Simulation summary

Q: What does DFT (r2SCAN) give for Pb2Sn2HgS5 (space group Cm) (-0.75% biaxial strain in the (010) plane)?
A: The ΔE vs. the undeformed cell is 0.870 meV per atom and the average in-plane stress (tensile positive) is -0.728 GPa.

Task: estimate the DFT-PBEsol result for AlInN4Sc2 (space group P2/m, monoclinic) (+3.6% [100] uniaxial strain, lateral dimensions fixed).
Answer: ΔE vs. the undeformed cell 16.00 meV per atom and uniaxial stress (tension positive) 12.78 GPa

Task: estimate the Tersoff (force field) result for ordered Si0.5Ge0.5 (space group P-4m2, tetragonal) (under uniaxial strain of +3% in the [100] direction).
Answer: ΔE vs. the undeformed cell 8.493 meV per atom and uniaxial stress (tension positive) 4.276 GPa

Task: estimate the DFT (r2SCAN) result for Se2TlY (space group P63/mmc, hexagonal) (under biaxial strain of +1% in the (0001) plane).
Answer: ΔE vs. the undeformed cell 1.476 meV per atom and average in-plane stress (tensile positive) 0.802 GPa

Task: estimate the MS1 result for zinc-blende HgSe (space group F-43m) (-3% biaxial strain in the (111) plane, other dimensions held).
Answer: ΔE vs. the undeformed cell 20.04 meV per atom and average in-plane stress (tensile positive) -3.766 GPa

Q: What does rVV10 give for BiBr3 (bismuth tribromide) (space group C2/m, monoclinic) (under biaxial strain of +0.5% in the (001) plane)?
A: The ΔE vs. the undeformed cell is 0.151 meV per atom and the average in-plane stress (tensile positive) is 0.135 GPa.

Q: What does PET-OMAD-S (machine-learned potential) give for B19 PtV (space group Pmma, orthorhombic) (under uniaxial strain of +4.5% in the [001] direction)?
A: The ΔE vs. the undeformed cell is 26.86 meV per atom and the uniaxial stress (tension positive) is 12.99 GPa.

Q: What does PET-OMAD-S (machine-learned potential) give for Al2GaLu2N5 (space group R-3m, rhombohedral) (-3.6% [1-100] uniaxial strain, lateral dimensions fixed)?
A: The ΔE vs. the undeformed cell is 21.08 meV per atom and the uniaxial stress (tension positive) is -18.39 GPa.

Task: estimate the PET-MAD-S 1.6 (machine-learned potential) result for cotunnite HfO2 (space group Pnma) (+2.4% biaxial strain in the (001) plane, other dimensions held).
Answer: ΔE vs. the undeformed cell 19.97 meV per atom and average in-plane stress (tensile positive) 12.67 GPa

Q: What does DFT (r2SCAN) give for In2SSn (space group I-42d, tetragonal) (under uniaxial strain of +1.5% in the [110] direction)?
A: The ΔE vs. the undeformed cell is 1.140 meV per atom and the uniaxial stress (tension positive) is 0.780 GPa.

Task: estimate the DFT (LDA) result for ordered MgS0.8Te0.2 (space group I-4m2, tetragonal) (under biaxial strain of +2.25% in the (001) plane).
Answer: ΔE vs. the undeformed cell 2.117 meV per atom and average in-plane stress (tensile positive) 0.572 GPa

Task: estimate the PET-OMat-S+D3(BJ) (machine-learned potential) result for Ca2Y2AgAuTe6 (space group Amm2) (+2% biaxial strain in the (001) plane, other dimensions held).
Answer: ΔE vs. the undeformed cell 6.574 meV per atom and average in-plane stress (tensile positive) 1.792 GPa